With rVV10, we obtain for arsenic at the selenium position (site 7 of 10) in Pt3SnZrSe10 (space group P3m1) (1 of 30 replaced) a density of states within about 0.4 eV of the Fermi level of 0.237 states/eV per atom.
With LDA, we obtain for gallium at the lead position in CdPb2S2Se (space group I4/mmm) (1 of 10 replaced) a density of states within about 0.4 eV of the Fermi level of 0.153 states/eV per atom.